Computed values

Crystal & Space group & System & Functional & Result & measured \\
\hline
Ni3P & I-4 & - & r2SCAN & bulk modulus 221 GPa & bulk modulus 195 GPa (schreibersite, 298 K, isothermal, 3rd-order Birch-Murnaghan fit, powder and single-crystal data combined, synchrotron XRD compression) \\
Mo3Ti & Immm & - & r2SCAN, intrinsic part, bands filled at 300 K & spin Hall conductivity in r2SCAN with the spin along its own flow 87 ħ/e S/cm; spin Hall conductivity in r2SCAN -195 ħ/e S/cm & - \\
C & Immm & - & HSE06 & calculated band gap 1.36 eV & C (diamond, Fd-3m): band gap 5.48 eV (0 K) \\
MgN5Zr4 & C2/m & spin-orbit: if heavy & r2SCAN & phonon-limited resistivity at 300 K along the best direction in r2SCAN, with any correction for spin-orbit coupling 20.42 μΩ cm; ratio of the highest to the lowest resistivity by direction in r2SCAN, with any correction for spin-orbit coupling 1.76; phonon-limited resistivity at 77 K by Ziman's formula in r2SCAN, with any correction for spin-orbit coupling 2.33 μΩ cm; rise of the phonon-limited resistivity with temperature at 300 K in r2SCAN, with any correction for spin-orbit coupling 0.433 % per K; Drude lifetime of the electrons at 300 K in r2SCAN, with any correction for spin-orbit coupling 5.9 fs; plasma energy in r2SCAN, with any correction for spin-orbit coupling 5.56 eV & - \\
Ba3ZnO4 & Pnma & temperature: 300 & Boltzmann equation in r2SCAN+rVV10 & mean lattice thermal conductivity at 300 K by the Boltzmann equation in r2SCAN 0.88 W/(m K); lattice thermal conductivity in r2SCAN with dispersion forces at 300 K in the worst direction 0.80 W/(m K); ratio of the best direction's lattice thermal conductivity to the worst's at 300 K by the Boltzmann equation in r2SCAN 1.28; mean width of the phonons, as a share of their frequency, at 300 K by the Boltzmann equation in r2SCAN 7.40 %; share of the lattice thermal conductivity that is tunnelling between modes at 300 K by the Boltzmann equation in r2SCAN 53.00 % & - \\
Ca2CuN2 & I4/mmm & - & r2SCAN+rVV10 & volume 15.2 Å³/atom & - \\
KNdO2 & R-3m & - & Boltzmann equation in the hybrid HSE06 & share of the lattice thermal conductivity that is tunnelling between modes at 300 K by the Boltzmann equation in HSE06 2.80 %; ratio of the best direction's lattice thermal conductivity to the worst's at 300 K by the Boltzmann equation in HSE06 2.65; lattice thermal conductivity in its worst direction at 300 K by the Boltzmann equation in HSE06 3.01 W/(m K); mean width of the phonons, as a share of their frequency, at 300 K by the Boltzmann equation in HSE06 2.61 %; mean lattice thermal conductivity in HSE06 at 300 K 6.33 W/(m K) & - \\
Br7Hg6Sb5 & Pa-3 & - & a photodiode's simulation (drift-diffusion, with HSE06's gap and AMSET on r2SCAN's bands) & photodiode bandwidth 0.53 GHz; bandwidth-efficiency product 0.53 GHz; saturation current density 92.4 A/cm²; quantum efficiency at 355 nm 100 % & - \\
Sc3SbTe2 & Immm & (103) surface & r2SCAN+rVV10 & surface energy 0.59 J/m2 & - \\
YAg & Pm-3m & - & r2SCAN & phonon-limited resistivity at 300 K along the best direction in r2SCAN 18.25 μΩ cm; ratio of the highest to the lowest resistivity by direction in r2SCAN 1.00; phonon-limited resistivity at 77 K by Ziman's formula in r2SCAN 3.89 μΩ cm; rise of the phonon-limited resistivity with temperature at 300 K in r2SCAN 0.343 % per K; Drude lifetime of the electrons at 300 K in r2SCAN 10.4 fs; plasma energy in r2SCAN 5.09 eV & - \\
CuGaSSe & I2_12_12_1 & - & HSE06 & calculated band gap 1.75 eV & CuGaSSe (I-42d): optical gap 1.92 eV (absorption) \\
Sc5Si2S2 & Cmce & - & r2SCAN & energy of formation -1.33 eV/atom & - \\